Relaxed structures from a DFT study of Bi on P's site at the In core of the 30° Shockley partial in InP (F-43m)

They can include metastable forms and reference structures, such as a clean host or a free molecule. Learned potentials proposed many of the starting structures, and made any amorphous part.

The defect in the dipole's cell (BiIn288P287, charge +2), relaxed in r2SCAN:
576
Lattice="22.3452 -20.4671 0.9988 21.172 20.4671 -0.9253 0 0 16.707" pbc="T T T"
P 13.02 9.756 -0.384
In 27.538 7.238 -0.25
P 27.511 9.787 -0.253
In 15.442 10.615 -0.268
In 29.909 10.643 -0.336
P 17.895 6.386 -0.223
P 25.14 6.379 -0.188
In 20.311 7.227 -0.188
P 20.285 9.782 -0.206
In 22.696 10.63 -0.201
P 15.474 13.182 -0.245
P 22.702 13.185 -0.164
In 17.901 14.029 -0.168
In 25.107 14.039 -0.199
P 22.807 2.968 -0.101
In 25.204 3.827 -0.127
P 18.003 16.591 -0.052
P 25.136 16.592 -0.116
In 15.859 0.438 0.036
In 22.942 0.417 0.038
In 20.421 17.468 -0.048
P 13.522 -0.483 0.14
In 20.698 -2.983 0.173
In 13.548 -3.036 0.292
In 27.959 -2.992 0.261
P 30.527 -7.238 0.397
P 32.971 -3.756 0.414
In 11.177 -6.565 0.483
In 32.945 -6.354 0.493
P 11.228 -4.052 0.493
P 8.74 -7.286 0.622
In 6.352 -3.006 0.737
In 35.424 -3.007 0.824
P 6.395 -0.445 0.872
In 4.064 0.469 0.991
P 42.964 -0.438 1.106
P 35.727 -0.442 1.179
In 40.579 0.435 1.177
P 4.41 3.003 1.242
In 6.864 3.83 1.303
P 6.924 6.386 1.421
In 35.993 3.945 1.481
P 35.979 6.474 1.545
P 9.977 -0.64 1.63
In 33.554 0.68 1.58
In 9.363 7.195 1.62
P 11.895 2.915 1.719
P 33.571 3.161 1.696
In 31.145 7.29 1.715
P 31.135 9.83 1.738
In 11.799 10.65 1.671
In 14.306 3.813 1.85
P 14.251 6.368 1.774
P 28.754 6.42 1.842
P 16.66 9.78 1.831
In 26.306 10.636 1.841
In 28.781 3.877 1.89
P 21.522 6.378 1.908
In 16.672 7.221 1.857
In 23.928 7.229 1.898
P 23.903 9.783 1.884
In 19.079 10.625 1.885
P 19.101 13.184 1.921
P 26.307 13.188 1.874
In 21.515 14.04 1.936
P 19.18 2.974 1.957
P 26.412 2.976 1.971
In 21.588 3.825 1.974
P 21.586 16.598 2.033
In 23.994 17.469 2.002
P 24.18 -0.438 2.128
P 31.387 -0.429 2.093
In 12.246 0.405 2.144
In 19.342 0.426 2.137
In 26.572 0.427 2.104
In 21.956 -16.611 2.245
P 16.946 -0.431 2.185
P 19.543 -17.475 2.29
P 22.013 -14.055 2.331
In 24.431 -13.206 2.339
In 21.995 -6.39 2.341
P 21.918 -3.836 2.269
In 17.098 -2.982 2.297
In 24.323 -2.991 2.284
In 17.223 -13.171 2.387
P 17.206 -10.625 2.422
P 24.45 -10.646 2.372
In 19.618 -9.785 2.373
In 26.872 -9.805 2.419
P 19.585 -7.233 2.357
P 26.863 -7.241 2.39
In 14.753 -6.402 2.445
P 14.706 -3.848 2.406
P 29.245 -3.826 2.367
In 31.677 -2.993 2.444
In 29.285 -6.397 2.466
In 9.966 -3.103 2.475
P 31.729 -10.694 2.566
In 12.376 -9.811 2.563
P 12.357 -7.266 2.608
P 34.167 -7.236 2.608
In 7.535 -6.435 2.716
In 36.6 -6.419 2.828
P 7.565 -3.886 2.774
In 7.829 0.429 2.801
P 36.657 -3.843 2.92
In 39.106 -3.011 3.012
P 2.98 -0.439 3.1
P 39.302 -0.446 3.226
In 0.597 0.439 3.16
In 36.945 0.482 3.303
P 8.139 2.928 3.375
P 37.11 3.022 3.558
In 10.597 3.718 3.746
P 10.588 6.303 3.73
In 34.781 7.28 3.658
In 32.321 3.952 3.803
P 32.361 6.477 3.797
In 13.005 7.2 3.839
P 13.011 9.777 3.778
In 29.923 10.664 3.833
In 27.535 7.264 3.928
P 27.52 9.811 3.923
In 15.434 10.629 3.905
P 15.459 13.199 3.929
P 15.531 2.959 3.972
P 29.984 3.014 3.984
In 17.953 3.813 4.032
In 25.196 3.837 4.048
P 17.891 6.37 3.956
P 25.143 6.389 3.986
In 20.307 7.219 3.993
P 20.292 9.776 3.972
In 22.703 10.632 3.978
P 22.722 13.19 4.012
In 17.887 14.036 4.005
In 25.13 14.052 3.978
P 22.805 2.974 4.071
P 17.949 16.6 4.099
P 25.206 16.612 4.058
In 20.376 17.462 4.118
P 20.575 -0.438 4.212
P 27.776 -0.448 4.214
In 15.662 0.417 4.239
In 22.961 0.424 4.197
In 30.131 0.478 4.151
P 23.138 -17.472 4.332
In 25.561 -16.611 4.338
In 20.703 -2.989 4.347
In 18.36 -16.601 4.387
P 25.631 -14.055 4.432
In 20.811 -13.197 4.425
P 23.21 -7.239 4.437
In 18.376 -6.395 4.448
P 18.307 -3.843 4.38
P 25.563 -3.841 4.383
In 27.98 -3.003 4.427
P 13.223 -0.439 4.369
P 18.396 -14.047 4.468
In 28.057 -13.215 4.501
P 28.09 -10.651 4.519
P 20.817 -10.641 4.46
In 16.002 -9.794 4.522
In 23.234 -9.796 4.456
P 15.973 -7.247 4.516
In 25.628 -6.401 4.466
In 13.476 -2.988 4.474
P 13.599 -10.652 4.619
In 30.518 -9.814 4.634
P 30.526 -7.235 4.576
P 32.983 -3.774 4.562
In 11.114 -6.355 4.669
In 32.952 -6.369 4.675
P 11.059 -3.767 4.687
P 8.735 -7.254 4.796
In 6.447 -3 4.905
In 35.428 -3.011 5.011
P 6.743 -0.441 4.994
In 4.301 0.428 5.133
P 42.866 -0.442 5.276
In 40.482 0.436 5.345
P 35.692 -0.439 5.371
P 4.451 2.981 5.408
In 6.89 3.813 5.461
P 6.936 6.376 5.584
In 35.983 3.932 5.68
P 35.975 6.465 5.741
In 9.368 7.195 5.788
In 11.8 10.652 5.846
In 33.528 0.679 5.883
P 11.844 2.88 5.925
P 33.557 3.162 5.892
P 14.238 6.343 5.942
In 31.137 7.297 5.896
P 31.131 9.835 5.907
In 14.278 3.781 6.033
P 28.746 6.423 6.008
In 16.66 7.21 6.03
P 16.655 9.773 5.997
In 26.306 10.63 6.023
P 19.189 2.973 6.134
P 26.396 2.975 6.14
In 28.763 3.882 6.064
P 21.526 6.375 6.087
In 23.931 7.226 6.079
P 23.903 9.778 6.065
In 19.076 10.621 6.054
P 19.102 13.182 6.083
P 26.301 13.18 6.06
In 21.517 14.04 6.102
In 24 17.478 6.149
In 21.596 3.823 6.155
P 21.593 16.6 6.176
P 16.969 -0.441 6.285
P 24.143 -0.445 6.301
P 31.35 -0.44 6.269
In 19.36 0.424 6.276
In 26.524 0.424 6.272
In 21.935 -16.611 6.423
P 21.907 -3.842 6.446
In 24.31 -2.997 6.445
P 19.518 -17.478 6.467
P 22.002 -14.056 6.508
In 24.419 -13.201 6.517
P 24.445 -10.644 6.548
P 19.578 -7.237 6.541
In 21.989 -6.396 6.521
P 14.707 -3.858 6.534
P 29.233 -3.832 6.543
In 17.098 -2.991 6.457
In 17.216 -13.175 6.571
P 17.202 -10.629 6.608
In 19.613 -9.789 6.554
In 26.868 -9.807 6.6
P 26.858 -7.244 6.567
In 14.758 -6.41 6.603
In 29.279 -6.403 6.645
In 31.667 -3.004 6.579
In 12.107 0.397 6.565
P 31.731 -10.695 6.74
In 12.374 -9.816 6.699
P 12.359 -7.273 6.696
P 34.165 -7.235 6.794
In 7.53 -6.45 6.906
In 9.932 -3.102 6.917
In 36.595 -6.405 7.012
P 7.534 -3.906 6.997
P 36.639 -3.831 7.119
In 39.093 -3.007 7.191
P 3.001 -0.426 7.18
In 7.687 0.443 7.227
In 0.607 0.438 7.261
P 39.272 -0.444 7.42
In 36.899 0.464 7.546
P 8.094 2.96 7.577
P 9.936 -0.631 7.742
P 37.096 3.011 7.751
In 34.763 7.308 7.845
In 10.564 3.733 7.942
P 10.578 6.311 7.908
P 13.023 9.754 7.935
In 32.322 3.955 8.016
P 32.35 6.487 7.971
In 13.005 7.185 8.008
In 29.909 10.641 8.012
P 15.558 2.969 8.146
P 29.966 3.041 8.141
P 17.897 6.385 8.13
In 27.538 7.236 8.117
P 20.286 9.782 8.149
P 27.512 9.785 8.104
In 15.439 10.625 8.074
P 15.471 13.193 8.095
In 17.968 3.833 8.204
In 25.204 3.823 8.237
P 25.141 6.375 8.168
In 20.312 7.226 8.169
In 22.697 10.629 8.156
P 22.703 13.185 8.189
In 17.9 14.034 8.172
In 25.107 14.038 8.156
P 18.004 16.594 8.238
P 25.136 16.592 8.235
In 30.061 0.51 8.285
P 22.807 2.965 8.255
In 20.42 17.47 8.276
P 20.538 -0.434 8.399
P 27.721 -0.448 8.361
In 15.862 0.437 8.392
In 22.94 0.414 8.386
P 23.143 -17.476 8.492
In 25.568 -16.616 8.494
P 25.523 -3.854 8.546
In 20.696 -2.985 8.527
P 13.525 -0.483 8.495
In 18.339 -16.608 8.57
P 18.391 -14.054 8.647
P 25.633 -14.06 8.596
In 20.804 -13.203 8.605
P 20.814 -10.648 8.637
In 23.228 -9.804 8.635
P 23.204 -7.248 8.613
In 18.364 -6.388 8.628
In 25.62 -6.411 8.643
P 18.292 -3.833 8.56
In 13.55 -3.036 8.647
In 27.922 -3 8.576
In 28.063 -13.231 8.668
P 28.09 -10.664 8.694
In 15.988 -9.784 8.702
P 15.955 -7.233 8.698
P 30.525 -7.246 8.75
P 32.977 -3.761 8.691
P 13.574 -10.613 8.797
In 30.519 -9.825 8.812
In 11.178 -6.566 8.837
P 11.229 -4.053 8.848
In 32.942 -6.355 8.856
P 8.74 -7.287 8.973
In 6.353 -3.008 9.09
In 35.421 -2.929 9.212
P 6.396 -0.446 9.221
In 4.063 0.466 9.338
P 42.947 -0.436 9.431
In 40.555 0.431 9.489
P 35.597 -0.382 9.586
P 4.41 2.999 9.594
In 6.863 3.824 9.656
P 6.921 6.379 9.774
In 35.923 3.913 9.861
P 35.971 6.454 9.906
P 9.977 -0.64 9.985
In 9.361 7.185 9.972
In 11.812 10.611 10.003
P 11.895 2.915 10.072
P 33.523 3.126 10.059
P 14.248 6.371 10.12
In 31.137 7.303 10.076
P 31.131 9.841 10.09
In 14.305 3.815 10.201
P 28.758 6.399 10.196
In 16.669 7.223 10.207
P 16.656 9.783 10.175
P 23.904 9.78 10.241
In 19.075 10.63 10.235
In 26.308 10.634 10.199
P 26.306 13.187 10.23
P 31.216 -0.372 10.347
P 19.185 2.974 10.314
P 26.42 2.97 10.329
In 21.594 3.822 10.334
In 28.805 3.846 10.28
P 21.525 6.376 10.264
In 23.932 7.226 10.258
P 19.096 13.19 10.267
In 21.512 14.044 10.285
In 23.987 17.469 10.349
P 21.577 16.602 10.371
In 31.481 -2.882 10.539
P 16.952 -0.429 10.542
P 24.163 -0.446 10.482
In 12.246 0.405 10.498
In 19.352 0.426 10.495
In 26.55 0.418 10.46
P 19.53 -17.481 10.634
In 21.943 -16.617 10.591
P 21.917 -3.841 10.621
In 24.324 -2.998 10.634
P 22.005 -14.062 10.682
In 17.207 -13.181 10.746
In 24.423 -13.216 10.691
P 24.439 -10.658 10.724
In 19.612 -9.79 10.727
P 26.846 -7.26 10.742
P 19.581 -7.238 10.711
In 21.991 -6.395 10.695
P 29.14 -3.86 10.684
In 17.102 -2.981 10.654
In 33.498 0.655 10.689
P 17.202 -10.632 10.776
In 26.859 -9.821 10.771
In 14.754 -6.4 10.8
In 29.27 -6.424 10.814
P 14.709 -3.847 10.762
In 9.965 -3.103 10.83
P 31.729 -10.707 10.92
In 12.375 -9.808 10.921
P 34.189 -7.289 10.935
P 12.358 -7.263 10.962
In 7.535 -6.437 11.069
P 7.563 -3.887 11.129
In 36.607 -6.414 11.179
P 36.737 -3.844 11.238
In 7.824 0.425 11.155
In 39.171 -3.014 11.33
P 2.974 -0.439 11.444
In 0.588 0.435 11.493
P 39.376 -0.458 11.565
In 37.005 0.418 11.639
P 8.136 2.923 11.73
P 37.111 2.988 11.898
In 34.776 7.284 12.014
In 10.594 3.714 12.1
P 10.586 6.297 12.085
P 13.01 9.765 12.132
In 32.379 3.993 12.179
P 32.35 6.516 12.157
In 13.005 7.192 12.192
In 29.923 10.665 12.19
P 15.529 2.964 12.326
P 30.036 2.981 12.345
P 17.888 6.373 12.308
P 25.151 6.381 12.344
In 20.305 7.223 12.345
In 27.548 7.249 12.286
P 20.287 9.781 12.325
P 27.523 9.8 12.278
In 15.433 10.619 12.255
In 22.699 10.635 12.331
P 15.469 13.186 12.272
In 25.125 14.055 12.332
P 22.816 2.97 12.431
In 17.952 3.816 12.385
In 25.212 3.827 12.411
P 22.716 13.195 12.365
In 17.893 14.038 12.358
P 25.194 16.615 12.411
In 30.113 0.408 12.532
P 17.966 16.599 12.452
In 20.387 17.46 12.471
P 20.586 -0.438 12.573
P 27.734 -0.449 12.58
In 15.664 0.421 12.592
In 22.976 0.42 12.566
P 23.13 -17.477 12.677
In 18.336 -16.608 12.732
In 25.553 -16.621 12.687
P 25.551 -3.85 12.739
P 18.316 -3.841 12.735
In 20.714 -2.989 12.705
P 13.225 -0.437 12.723
P 18.397 -14.053 12.818
P 25.621 -14.067 12.784
In 20.807 -13.201 12.777
P 20.814 -10.645 12.813
In 23.229 -9.801 12.81
P 23.205 -7.244 12.791
In 18.379 -6.392 12.803
In 25.623 -6.408 12.821
Bi 33.039 -3.698 12.822
In 13.477 -2.986 12.828
In 27.963 -2.994 12.786
In 28.047 -13.234 12.854
P 28.07 -10.676 12.872
In 16.005 -9.791 12.876
P 30.497 -7.285 12.927
P 15.976 -7.244 12.871
P 13.604 -10.647 12.973
In 30.495 -9.852 12.988
In 32.952 -6.539 13.028
In 11.114 -6.353 13.023
P 11.059 -3.765 13.041
P 8.734 -7.253 13.151
In 6.438 -3.001 13.259
P 6.734 -0.442 13.348
In 35.732 -2.906 13.401
In 4.29 0.425 13.485
In 33.598 0.628 13.502
P 42.901 -0.447 13.63
In 40.525 0.435 13.69
P 35.902 -0.397 13.799
P 4.445 2.978 13.76
In 6.886 3.808 13.815
P 6.931 6.369 13.938
In 35.964 3.911 14.009
P 35.986 6.453 14.084
In 9.365 7.186 14.144
P 33.584 3.09 14.226
In 11.808 10.615 14.22
P 11.842 2.881 14.279
P 14.233 6.348 14.304
In 31.137 7.308 14.257
P 31.131 9.845 14.269
In 14.275 3.784 14.389
In 28.807 3.851 14.404
P 21.525 6.377 14.438
P 28.757 6.403 14.368
In 16.657 7.21 14.384
In 23.932 7.226 14.428
P 16.651 9.773 14.353
P 23.902 9.779 14.415
In 19.072 10.624 14.41
In 26.306 10.63 14.373
P 19.098 13.185 14.444
P 26.299 13.18 14.412
P 19.189 2.975 14.486
P 26.423 2.972 14.505
In 21.596 3.824 14.506
In 21.514 14.043 14.459
P 21.583 16.602 14.545
In 23.993 17.479 14.509
P 16.971 -0.438 14.638
P 31.469 -0.335 14.634
In 19.363 0.426 14.63
P 24.165 -0.443 14.678
In 26.553 0.422 14.661
P 19.523 -17.475 14.809
In 21.936 -16.611 14.771
P 21.921 -3.838 14.807
In 17.101 -2.988 14.809
In 24.329 -2.996 14.813
P 22.005 -14.055 14.86
In 17.219 -13.176 14.919
In 24.42 -13.2 14.87
P 24.444 -10.643 14.902
In 19.617 -9.787 14.907
P 19.583 -7.234 14.896
P 26.863 -7.241 14.92
In 21.994 -6.393 14.876
P 14.71 -3.856 14.887
P 29.206 -3.824 14.915
In 12.105 0.398 14.917
P 17.207 -10.628 14.961
In 26.866 -9.805 14.953
P 12.361 -7.269 15.049
In 14.759 -6.407 14.956
In 29.288 -6.394 14.996
P 31.729 -10.707 15.095
In 12.376 -9.812 15.051
In 31.583 -2.866 15.064
P 34.182 -7.284 15.171
In 7.528 -6.45 15.261
In 9.928 -3.102 15.269
In 36.611 -6.442 15.36
P 7.53 -3.905 15.35
P 36.743 -3.878 15.514
P 3.003 -0.427 15.542
In 39.166 -3.01 15.579
In 0.61 0.439 15.628
In 7.681 0.442 15.581
P 39.382 -0.452 15.799
In 37.041 0.499 15.872
P 8.092 2.96 15.932
P 9.933 -0.63 16.094
P 37.135 3.037 16.09
In 34.773 7.309 16.175
In 10.563 3.733 16.298
In 32.363 3.943 16.284
P 10.577 6.31 16.265
P 32.365 6.479 16.323
In 13.003 7.187 16.376
P 15.556 2.97 16.499
P 30.005 3.043 16.523
In 17.965 3.835 16.555
P 27.807 -0.435 16.749
In 30.166 0.507 16.65
P 23.141 -17.473 16.847
In 25.567 -16.615 16.848
P 20.54 -0.431 16.755
In 18.372 -16.593 16.919
P 18.294 -3.831 16.913
P 25.551 -3.839 16.924
P 25.634 -14.058 16.951
P 18.407 -14.042 16.997
In 20.818 -13.193 16.957
In 28.064 -13.227 17.021
P 28.092 -10.66 17.046
P 20.823 -10.639 16.991
In 23.237 -9.794 16.99
P 23.216 -7.238 16.968
In 18.366 -6.386 16.98
In 25.632 -6.398 16.996
P 13.578 -10.612 17.148
In 15.992 -9.782 17.052
P 15.957 -7.231 17.051
In 30.519 -9.819 17.161
